Computed values

YLuH2ClI3 [P3m1], 1 + 1 superlattice
functional: MACE-MPA-0+D3(BJ) (machine-learned potential)
bulk modulus B: 30 GPa

Cu3Au-type MnNi3
functional: WC
density of states within about 0.4 eV of the Fermi energy: 1.124 states/eV per atom
spin polarisation in the vicinity of the Fermi level: 17.15 %
largest single-site spin moment (m_max): 3.126 Bohr magnetons
experimental value: ordered moment 3.2 μB (for Mn, ordered alloy)

monoclinic Mo3WTe4Se4 [Pm]
functional: r2SCAN+D3(BJ)
hole effective mass (harmonic mean over directions): 1.159 m_e

tetragonal Ba2HgSn [P4/mmm]
functional: r2SCAN
crystal density: 6.551 g/cc
mean nearest-neighbour distance: 3.657 angstrom
lattice parameter a: 5.981 angstrom
lattice parameter c: 4.209 angstrom
mean Ba–neighbor distance (8 nearest neighbors): 3.657 angstrom